Calculated properties

r²SCAN gives an O atom (bonded to 1 In and 2 Ga; 3.88 Å from the defect) at an O vacancy (charge +2; the missing O was bonded to 3 Ga; nearest metals Ga at 1.6 Å, Ga at 2.3 Å, Ga at 3.0 Å, Ga at 3.2 Å and Ga at 3.3 Å) in amorphous 1:4:1 indium-gallium-zinc oxide (remark: not checked against measurements; a learned potential made the glass; includes a lasting rearrangement of the glass; without the cell's charged background, about 0.2 eV higher per unit of positive charge; with the core hole its sign may differ) an initial-state O 1s core-level binding energy shift relative to the O average in the defect-free film of 0.49 eV and an O 1s BE shift (initial state only, same atom, defective minus pristine) of 0.02 eV.

optB86b-vdW on r²SCAN geometries gives Y on W's site in WN [Pm-3m] (remark: not checked against measurements) a heat of solution of yttrium (references: bulk Y and bulk W) of 1.06 eV.

ωB97M-V/SMD//B3LYP-D4 with no outer waters gives [Zr(C6H5O)(OH)(H2O)6]2+ in water (dodecahedral, singlet, ligand bound by 1 phenolic O; ligand, in any protonation state: phenolate) a Zr–ligand phenolic O Wiberg bond index of 0.80, a WBO(Zr–OH) of 0.88, a lowest Zr–OH2 Wiberg bond index of 0.28 and a highest Wiberg bond index (WBI) between Zr and a coordinated water molecule of 0.34.

r²SCAN gives Sn on P's site in zinc-blende GaP [F-43m] (net spin 2 μB at charge +1 and 1 μB at charge 0) (remark: the spin is unsure) a mass-weighted structural difference ΔQ = (Σ m_i ΔR_i²)^½ between charge states +1 and 0 of 1.59 amu^½ Å and a ΔR_max between charge states +1 and 0 of 0.09 Å.

harmonic transition-state theory on rev-vdW-DF2 gives the splitting of surface-bound MoCl5 into surface-bound MoCl4 and one chlorine adatom on the molybdenum/silicon-terminated (110) face of tetragonal MoSi2 (remark: this method missed its lab check on barriers) a log10 k_fwd (s⁻¹) at 200 °C of 8.6, a log10 k_fwd (s⁻¹) at 300 °C of 9.3, a log10 k_fwd (s⁻¹) at 400 °C of 9.9, a log10 of the reverse rate constant in s⁻¹ at 300 °C, per site at unit coverages of 4.1 and a base-10 logarithm of the reactive sticking coefficient at 300 °C of 0.0.

rev-vdW-DF2//r²SCAN+rVV10 predicts that the reaction HCl(g) → HCl(surface, split or whole) on hydroxylated monoclinic ZrO2(001), with 7.5 bridging OH per nm², after adsorbing 3.7 HCl per nm² (1.07 nm² cell) (remark: not checked against measurements) has an integral reaction energy at this coverage, averaged from zero coverage of -1.27 eV and a mean energy change of the reaction on going from 1.9 nm⁻² to this coverage of -1.15 eV.

HSE06 on r²SCAN geometries predicts that an O atom (bonded to 3 In and 1 Ga; 3.50 Å from the defect) at interstitial H (charge -1; as a hydroxyl; nearest metals Zn at 2.6 Å, In at 2.7 Å, Ga at 2.8 Å, In at 2.9 Å and In at 2.9 Å) in amorphous 5:1:6 indium-gallium-zinc oxide (remark: such values missed their lab check; a learned potential made the glass; it may ionize in a larger cell; metals trap two of the electrons, and in HSE06 such forms are almost never as stable as charge +1) has an oxygen-17 quadrupolar coupling C_Q of 3.72 MHz.

r²SCAN on HSE06 geometries predicts that a substitutional Si impurity at the Hf site next to a substitutional Sr impurity at the Hf site in ordered Hf0.5Zr0.5O2 [Pc, #7] (polar orthorhombic phase, Hf and Zr in alternate (001) planes, charge -1, spin 1/2, about C1 symmetry, nucleus: Zr with 7 O at 2.06 to 2.34 Å, 2.15 Å from the atom with the most spin) (remark: this charge is never the stable one) has a ⁹¹Zr quadrupole coupling constant C_Q of 33.2 MHz and a net spin within the atom's Voronoi cell of 0.003 electrons.

r²SCAN+rVV10 predicts that zinc blende ZnS with Ca on 8.33% of the cation sites (stress-free, one quasi-random Zn44Ca4S48 cell) has a volume per cation of 40.19 Å³.

rev-vdW-DF2 gives the band of the Hf-N stretch of NH2 bonded to Hf (one mode per cell) at the reacting site before the step N-Hf(NH2)(NEtMe)2* + NH3 → N-Hf(NH2)2(NEtMe)* + HNEtMe (earlier: Hf(NEtMe)4 binds at N-H and loses NEtMe as HNEtMe, then NH3 replaces the grafted group's NEtMe with NH2, releasing HNEtMe) on β-Si3N4(0001) surface terminated with 6.0 NH2 and 6.0 NH per nm² (1.5 nm² cell) (remark: not checked against measurements; less sure, as it couples to atoms that were held) an absolute IR intensity A per cell (E-field perpendicular to the surface) of 2.2 km/mol.

HISS predicts that a Ga vacancy near the interface of Si3N4 on the polar faces of Al0.25Ga0.75N (3.9 Å into the Al0.25Ga0.75N from interface 2, the N face, (000-1), of Al0.25Ga0.75N against Si3N4, at a site bonded to 4 N) (remark: one site in one model; a nearby site is lower; a lower state of another sort isn't counted; the same calculation in HSE06 missed its lab check) has a U_eff = E(q+1) + E(q−1) − 2E(q) at q = 0 of 0.63 eV.

RPBE gives N diffusion along the coincidence interface of Cu(111) with N-terminated TiN(111) (matched at 4:3 surface cells, rotated by 30°, TiN strained by -2.4% and -2.4%) (remark: the same calculation in r2SCAN missed its lab check; an idealized interface) an E(substitutional N) − E(most stable N state there) of 0.05 eV and an E(N_i) − E(most stable N state there) of 0.00 eV.

r²SCAN gives TiSi2 [Cmcm] (C49 structure, axes a < c < b, in shear on (010) along [001], other stresses relaxed) an elastic strain energy per atom at a shear strain of 1.4% of 1.1 meV per atom, an elastic strain energy per atom at a shear strain of 3.5% of 7.0 meV per atom, an elastic strain energy per atom at a shear strain of 7% of 27.6 meV per atom, an elastic strain energy per atom at a shear strain of 10.5% of 60.5 meV per atom, an elastic strain energy per atom at a shear strain of 14% of 103.5 meV per atom and an elastic strain energy per atom at a shear strain of 17.5% of 152.1 meV per atom.

r²SCAN predicts that interstitial P in Ni2Al3 [P-3m1] (most stable site, P takes a site of Al and pushes that atom out, P next to 6 Ni and 4 Al, host Al displaced off the lattice sites) has a minimum P-Ni distance of 2.24 Å, a minimum P-Al distance of 2.65 Å and an off-centre distance of phosphorus from the closest ideal aluminum site (vacated) of 0.33 Å.

r²SCAN gives the recoil ejection of HfCl from the surface of chlorinated HfO2(-111) (monoclinic) with 2.3 terminal Cl and 6.9 bridging Cl per square nanometre (kick along the outward normal to the group HfCl as a whole with ligands that it shared with its neighbours, which has 6 Hf-O, 1 Hf-Cl and 1 Cl-Hf bonds to the surface and whose Hf lies 2.88 Å below the highest atom, 1.31 nm² cell at 0 K) a mean length of its Hf-O bonds to the surface before the kick of 2.13 Å, a hafnium–chlorine bond length to the surface before the kick of 3.28 Å, a chlorine–hafnium bond length to the surface before the kick of 2.56 Å, an intra-group Hf-Cl bond length in the unkicked structure of 2.56 Å, a group Bader charge q_Bader before recoil of 1.96 e and a Bader partial charge on the recoil hafnium atom before it is kicked of 2.60 e.

r²SCAN ΔSCF on r²SCAN+rVV10 geometries gives a surface Ga atom (bonded to 3 N, and to 2 F of the adsorbate; level with the adsorbate-free surface's top heavy atom) beside intact adsorbed MoF6 on bare GaN (10-10) substrate (coverage 1.01 per nm²) (remark: its lab check passed, but had no case like this) a Ga 2p3/2 CLS relative to the substrate component of 1.25 eV, an initial-state term of ΔE_B(Ga 2p3/2) relative to the substrate line of 0.85 eV and a final-state (screening) contribution to the Ga 2p3/2 binding energy shift from the substrate line of 0.40 eV.

PBEsol + non-self-consistent spin-orbit coupling on rescaled r²SCAN geometries predicts that a free-standing (10-11) slab, 2.95 nm thick, of hexagonal Re (rhenium) [P6_3/mmc, #194] (28 atomic layers, both faces Re-terminated and cut 0.35 Å above the next layer, 300 K, current along [11-2-3]) (remark: not checked against measurements) has a width-normalized ballistic conductance of 18.6 G₀/nm, a ballistic electrical conductance divided by cross-section area of 0.491 ×10¹⁵ S/m², a ratio of ballistic conductance per cross-sectional area to that of the bulk of 0.497 and a (σ/τ)/(σ/τ)_bulk at equal constant τ of 0.232.

r²SCAN gives WC [P-6m2] (WC-type structure, in biaxial tension in (11-20), equal strains in the plane, free along its normal) (remark: past the first instability in r2SCAN) a minimum phonon frequency over q-points commensurate with a small supercell at a biaxial strain of 12% (excluding acoustic modes at Γ, imaginary given as negative) of 2.50 THz.

HSE gives a vacancy of Cd next to a vacancy of Cd in zinc-blende CdTe [F-43m] (in its lowest form at each charge) (remark: the pair may not be bound; not checked against measurements) a relaxation volume (charge state -3, electron reservoir at the VBM) of -46.7 Å³, a V_rel (q = -3, E_F = CBM) of -88.0 Å³, a min. slope of formation energy vs. (001) biaxial tensile strain across orientational variants of the defect, q = -3, E_F = VBM of 77 meV/%, a (dE_f/dε_∥)_max over orientations, (001) biaxial strain, tension positive, q = -3, E_F = E_VBM of 89 meV/%, a strain derivative of the defect formation energy for uniaxial stress along [110] (tensile strain positive), charge state -3, E_F at the VBM, minimum over defect orientations of 31 meV/% and a maximum strain derivative of the defect formation energy over orientations, uniaxial tension along [110], charge state -3, Fermi level at the VBM of 57 meV/%.

r²SCAN+rVV10//rev-vdW-DF2 gives the net reaction WOCl4 (gas) + 2 H2O (gas) ⟶ W (solid) + 3/2 O2 (gas) + 4 HCl (gas) (remark: this method missed its lab check, putting depositions too far uphill) a ZPE-uncorrected reaction energy (electronic energies only) of 8.66 eV, a Gibbs free energy change at 200 °C for gaseous reactants and products each at 1 bar of 6.71 eV, a Gibbs free energy change at 300 °C for gaseous reactants and products each at 1 bar of 6.38 eV and a Gibbs free energy change at 400 °C for gaseous reactants and products each at 1 bar of 6.05 eV.

r²SCAN ΔSCF predicts that an In atom (with a share of the trapped electrons; neighbours O at 2.06, 2.15, 2.18 and 2.27 Å; nearest metal In at 2.82 Å; 2.25 Å from the defect) at an O vacancy holding one H (charge -1; as H on metal; the missing O was bonded to 3 In; nearest metals In at 1.7 Å, In at 2.0 Å, In at 2.3 Å, In at 2.9 Å and Zn at 3.4 Å) in amorphous ternary oxide containing indium and zinc in a mole ratio of 5 to 1 (remark: not checked against measurements; a learned potential made the glass; the structure isn't a minimum in HSE06; it may ionize in a larger cell; metals trap two of the electrons, and in HSE06 such forms are almost never as stable as charge +1; without the cell's charged background, about 0.2 eV higher per unit of positive charge) has an E_B(In 3d) − ⟨E_B(In 3d, defect-free film)⟩ of -0.43 eV.

GGA-PBEsol predicts that the band of the rock of SiH2 bonded to C and Ge (mixed with the rock of CH3 bonded to Si; one mode per cell) at the reacting site after the step SiH3CH3(g) → SiH2CH3* + H* (at the two atoms of one dimer (bare Ge and bare Ge)) on clean (2 × 1) Ge(001) surface (2.6 nm² cell) (remark: not checked against measurements; the product may have lower forms) has an absolute IR intensity A per cell (E-field perpendicular to the surface) of 0.5 km/mol.

r²SCAN+rVV10 gives an O vacancy near the interface of nitrided SiO2 on the polar faces of 4H-SiC (2.1 Å into the amorphous SiO2 from interface 1, the Si face, (0001), of 4H-SiC against nitrided SiO2, total charge 0, reaction: Si-Si + HF → Si-F + H-Si) (remark: one path at one site in one model; an end point may not be fully relaxed; not checked against measurements) an initial-state energy, E_IS, with the lone neutral site and HF in the gas phase as the energy zero of -0.51 eV, an energy of the transition state with respect to the neutral site plus free HF of 0.30 eV and a FS energy referenced to the separated reactants, neutral site and gas-phase HF of -2.98 eV.

PBE0-D4//rev-vdW-DF2 gives gaseous AlC6H20PSi2 in the saturated vapor over solid Al3(C6H18PSi2)3H6 (C6H18PSi2 has SMILES C[Si](C)(C)[P-][Si](C)(C)C) (molecular crystal, space group P63) (remark: the same calculation in rev-vdW-DF2 missed its lab check on differences between like compounds; melting and decomposition are ignored; this method overstates metal-organics' vapor pressures, on average over tenfold) a mole fraction x at the 1 Torr vapor-pressure temperature of 3.4e-07.